DFT results

Compound, Space group, Case, Method, Remark, Result, measured
orthorhombic CuFeVSe4, "Imma, No. 74", -, r2SCAN+rVV10, -, ΔHf -0.54 eV atom⁻¹, -
tetragonal Ca3N2, "P-4c2, No. 116", -, r²SCAN, -, density ρ 2.86 g/cm³; energy of cohesion 3.74 eV atom⁻¹; electronic density of states at the Fermi level N(EF) 0.005 per eV per atom, Ca3N2 (Ia-3): density = 2.63 g/cm³ (given as specific gravity)
Te2S5, P2/c, -, r2SCAN+rVV10, -, ΔHf 0.05 eV atom⁻¹, -
trigonal Cu6FeAlRh6O15, "P3m1, No. 156", -, r2SCAN+U, the magnetic order is undecided, net magnetic moment μ 0.00 Bohr magnetons per atom, -
monoclinic ScAlSiO5, "P2_1/c, No. 14", -, r²SCAN, -, atomic volume 12.7 Å³ per atom, -
tetragonal Sr2TiSiO6, "I4_1/amd, No. 141", -, r²SCAN, -, ΔHf -3.24 eV atom⁻¹, -
SrSc2O2, P4/mmm, -, r²SCAN, -, maximum magnetic moment on an individual atom 0.09 μB; saturation magnetization 0.00 T; magnitude of the spin polarisation of the Fermi-level density of states 2 %; E(lowest non-FM order) − E(FM) 195 meV per magnetic atom, -
Rb8C2I3Br3, R-3m, -, r²SCAN, -, atomic volume 39.3 Å³ per atom, -
hexagonal La5Sb4P, "P6_3/mmc, No. 194", -, r2SCAN+rVV10, -, net magnetic moment μ 0.00 Bohr magnetons per atom, -
monoclinic AuGaSe2, "C2, No. 5", -, r²SCAN, -, ΔHf -0.40 eV atom⁻¹, -
Mn6CoIr, I4/mmm, -, r²SCAN, -, density ρ 8.95 g/cm³; decomposition energy (negative if stable) 51 meV atom⁻¹; energy of cohesion 4.12 eV atom⁻¹; electronic density of states at the Fermi level N(EF) 0.46 per eV per atom, -
SmCoSi2, Cmcm, -, r²SCAN, -, shear modulus G 68 GPa; elastic modulus (E) 173 GPa, -
orthorhombic AlVBO4, "Pnma, No. 62", "double counting: following, bands: pbesol, kelvin: 600", "PBEsol+DMFT at 600 K, paramagnetic", -, "Eg (DMFT, paramagnetic) 4.0 eV; DMFT long-time local moment along one axis in the paramagnetic state, maximum over sites 2.96 μB; max. local √⟨m_z²⟩ (DMFT) 3.02 μB", -
TiFeAs2, P-3m1, -, r²SCAN, -, spin-spiral energy gain over the lowest collinear state 0.0 meV per magnetic atom; magnitude of the spin-spiral wave vector q 0 ° per nm; angular deviation δθ from collinearity for the nearest twisted spin pair in the magnetic spiral 0.00 deg, -
hexagonal ScF3, "P6_322, No. 182", -, HSE, -, calculated energy gap 9.13 eV, -
triclinic W3Se2S14, "P1, No. 1", -, r2SCAN+D4, -, bulk modulus B 27 GPa, -
monoclinic MnSnVO6, "P2/c, No. 13", -, r2SCAN+U, -, calculated minimum direct band gap 0.68 eV, -
rhombohedral ScMoN2, "R-3m, No. 166", without spin polarization, r²SCAN, -, ΔHf -1.29 eV atom⁻¹, -
triclinic Al2MoTe4, "P-1, No. 2", -, r2SCAN+rVV10, -, ΔHf -0.44 eV atom⁻¹, -
MgScAlHfO6, R3, -, r²SCAN, -, net magnetic moment μ 0.00 Bohr magnetons per atom, -
monoclinic Sr2Pb2MnFeTaWO12, "Cc, No. 9", -, r²SCAN, -, atomic volume 13.1 Å³ per atom, -
Sr2ZnSiS5, P21, -, r²SCAN, -, atomic volume 25.4 Å³ per atom, -
orthorhombic NdMnN2, "Pmmn, No. 59", -, r²SCAN, -, shear modulus G 111 GPa; elastic modulus (E) 274 GPa, -
Ta2WO7, P21/c, -, "PET-MAD, harmonic, on a structure that the potential relaxed and DFT didn't", -, "lowest zone-center optical phonon frequency (MLIP, imaginary shown as negative) 20 cm^-1; MLIP highest zone-center phonon frequency without the non-analytical correction 917 cm^-1; MLIP-predicted frequency of the softest cell-doubling mode (negative for an unstable mode) 10 cm^-1; wavenumber of the largest imaginary mode from a machine-learned force field (written as negative, 0 if absent) 0 cm^-1; maximum phonon frequency (machine-learning potential) 930 cm^-1; MLIP-predicted mean phonon wavenumber 367 cm^-1", -
cubic Mo(N3)3, "Pm-3m, No. 221", "double counting: following, bands: r2scan, kelvin: 600", r2SCAN+DMFT at 600 K, -, relative DMFT spectral weight of the magnetic ions at the poorer gap edge (taken as 0 for no gap or a gap set by a wide band) 0.00 %, -
tetragonal Hf4CoPd5Sn4, "P-42m, No. 111", "double counting: fixed, bands: r2scan, kelvin: 600", r2SCAN+DMFT at 600 K with a fixed double counting, -, relative DMFT spectral weight of the magnetic ions at the poorer gap edge (taken as 0 for no gap or a gap set by a wide band) 0.00 %, -
monoclinic BiCu4O3, "C2, No. 5", without spin polarization, r2SCAN+rVV10, -, density ρ 8.00 g/cm³; energy of cohesion 4.12 eV atom⁻¹; electronic density of states at the Fermi level N(EF) 0.055 per eV per atom, -
RuIrTaSe6, Cm, -, r2SCAN+rVV10, -, ΔHf -0.63 eV atom⁻¹, -
trigonal Ba2ZnCoO4, "P3_121, No. 152", -, r2SCAN+U, -, atomic volume 16.8 Å³ per atom, -
rhombohedral AlGe, "R-3m, No. 166", -, r²SCAN, -, atomic volume 23.9 Å³ per atom, -
tetragonal SnGe2Sb, "I4_1/a, No. 88", -, r2SCAN+rVV10, -, ΔHf 0.06 eV atom⁻¹, -
MnFeAl4, P4/mmm, -, r²SCAN, -, shear modulus G 90 GPa; elastic modulus (E) 215 GPa, -